Calculated properties

We ran DFT-HSE06 on a fluorine–hafnium defect pair (F_O–Hf_Ge) in hexagonal germania (charge 0, spin 1/2, about C1 symmetry, nucleus: O with 2 Ge at 1.74 to 1.75 Å, 1.75 Å from the atom with the most spin) (remark: this charge is never the stable one) and found that its isotropic ¹⁷O hyperfine coupling a is -33.3 MHz, its axial ¹⁷O hyperfine coupling b (A∥ = a + 2b) is -14.3 MHz, its quadrupole coupling eQVzz/h of ¹⁷O is -7.56 MHz, its field-gradient asymmetry η is 0.62, its net spin on the atom (in its Voronoi cell) is 0.080 electrons and its net s spin on the atom (in its PAW sphere) is 0.004 electrons.
When the elementary step WO(C2H4)Cl3* + * → WOCl3* + C2H4* on W(110) is calculated with harmonic transition-state theory on RPBE//rev-vdW-DF2 (remark: only an estimate, as no saddle converged), the log10 of the forward rate constant in s⁻¹ (200 °C) is 3.5, the log10 of the forward rate constant in s⁻¹ (300 °C) is 5.2, the log10 of the forward rate constant in s⁻¹ (400 °C) is 6.4 and the log10 of the backward rate constant in s⁻¹ (300 °C, per site at unit coverages) is -4.9.
When the bimolecular gas-phase exchange TaH2Br3 + SiH4 → TaH3Br2 + SiH3Br is calculated with transition-state theory with Eckart tunneling on CCSD(T)//ωB97X-D3(BJ) (remark: not checked against measurements; its basis overbinds saddles with such heavy atoms, so the barrier is probably too low), the log10 of the rate constant in cm³ molecule⁻¹ s⁻¹ (100 °C, high-pressure limit) is -24.5, the log10 of the rate constant in cm³ molecule⁻¹ s⁻¹ (200 °C, high-pressure limit) is -22.1, the log10 of the rate constant in cm³ molecule⁻¹ s⁻¹ (300 °C, high-pressure limit) is -20.6 and the log10 of the rate constant in cm³ molecule⁻¹ s⁻¹ (400 °C, high-pressure limit) is -19.4.
When the gas-phase protolysis Rh(CH2CHCH2)3 + CH3CH2OH → Rh(CH2CHCH2)2(CH3CH2O) + CH3CHCH2 is calculated with ωB97M-V//ωB97X-D3(BJ), the Eckart tunneling factor at the highest transition state (100 °C) is 1, the Eckart tunneling factor at the highest transition state (200 °C) is 1, the Eckart tunneling factor at the highest transition state (300 °C) is 1 and the Eckart tunneling factor at the highest transition state (400 °C) is 1.
We ran harmonic transition-state theory on RPBE//rev-vdW-DF2 on Ni(iPr-amd)2* -> Ni(CH3CH(CH2)NC(CH3)NCH(CH3)CH3)(iPr-amd)* + H* on NiAl(110) (Al/Ni termination) precovered with 1.8 CH3CH(CH2)CH3 per nm² (1.64 nm² cell, iPr-amd: N,N'-diisopropylacetamidinate) (remark: may be too fast, as any rise to the separated fragments isn't counted; the reactant is unbound in this method, so this means little) and found that its log10 of the forward rate constant in s⁻¹ (200 °C) is 1.7, its log10 of the forward rate constant in s⁻¹ (300 °C) is 3.7 and its log10 of the forward rate constant in s⁻¹ (400 °C) is 5.1.
We ran LAK on r2SCAN geometries on InGaZnO4 (R3m) with La on 11.1% of the Zn sites (1.4×10²¹ cm⁻³) (crystal with Ga and Zn in separate layers, periodic array of neutral dopants, at the undoped r2SCAN lattice, no spin-orbit coupling) (remark: not checked against measurements) and found that its Fermi level above the conduction band edge (undoped host with as many electrons in jellium) is 1.312 eV.
When an O atom (bonded to 2 Ga and 1 Zn; 2.56 Å from the defect) at interstitial H (charge -1; as a hydroxyl; nearest metals Zn at 2.4 Å, Ga at 2.4 Å, Ga at 2.5 Å, Ga at 2.7 Å and In at 2.9 Å) in In-Ga-Zn oxide (amorphous, 3:2:1 metal atomic ratio) is calculated with LAK on r2SCAN geometries (remark: such values missed their lab check; a learned potential made the glass; metals trap two of the electrons, and in HSE06 such forms are almost never as stable as charge +1; includes a lasting rearrangement of the glass), the quadrupole coupling C_Q of ¹⁷O is 5.45 MHz.
We ran r2SCAN ΔSCF on r2SCAN+rVV10 geometries on a surface Ga atom (bonded to 3 As, and to Cl of the adsorbate; 0.6 Å below the adsorbate-free surface's top heavy atom) beside intact adsorbed Cl2 on pristine GaAs (110) facet (adsorbate coverage of 0.74 per nm²) (remark: its lab check passed, but had no case like this; its calibration, in a metal, may not carry over; at best metastable, as a reacted form is lower) and found that its core-level Ga 2p3/2 binding energy (from the vacuum level of the adsorbate-free surface, calibrated to one measured line) is 1122.09 eV.
When Mn on Ga's site next to S on N's site in wurtzite GaN (P63mc) (charge 0, spin 5/2, about Cs symmetry) is calculated with r2SCAN on HSE06 geometries, the net spin on all the Ga atoms is 0.14 electrons, the net spin on all the Mn atoms is 4.41 electrons, the net spin on all the N atoms is 0.36 electrons and the net spin on all the S atoms is 0.09 electrons.
We ran DFT-r2SCAN on a Zn atom (bonded to 4 O; 2.92 Å from the defect) at an O vacancy (charge 0; the missing O was bonded to 4 Zn; nearest metals Zn at 1.3 Å, Zn at 1.7 Å, Zn at 1.8 Å, Zn at 2.9 Å and Zn at 3.5 Å) in amorphous GaZnO_x (Ga/Zn = 1/5) (remark: not checked against measurements; a learned potential made the glass; with the core hole its sign may differ) and found that its initial-state Zn 1s binding-energy shift (relative to its element's mean in the defect-free film) is -0.25 eV and its initial-state Zn 1s binding-energy shift (relative to the same atom without the defect) is -0.18 eV.
We ran RPBE//rev-vdW-DF2 on the reaction 1/2 [Cu(iPr-amd)]2(g) + 1/4 O2(g) → Cu(s) + CH3CH(CH3)NC(CH3)NC(CH3)CH3(g) + 1/2 H2O(g) (iPr-amd: N,N'-diisopropylacetamidinate) (remark: this method missed its lab check, putting depositions too far uphill) and found that its electronic reaction energy is -0.97 eV, its reaction free energy with each gas at 1 bar (200 °C) is -1.78 eV, its reaction free energy with each gas at 1 bar (300 °C) is -1.94 eV and its reaction free energy with each gas at 1 bar (400 °C) is -2.09 eV.
When BaTiO3 perovskite with 2 N on O sites and 1 oxygen vacancy per 8 f.u. (most stable configuration found, fully relaxed, P1 symmetry, pseudocubic a ≤ b ≤ c) is calculated with DFT (LDA) (remark: not checked against measurements), the lattice constant a is 3.933 Å, the lattice constant b is 3.955 Å, the lattice constant c is 3.991 Å, the volume per formula unit is 62.08 Å³, the mean bond angle at the anions that join octahedra is 172.4 degrees and the largest deviation of a cell angle from 90° is 0.1 degrees.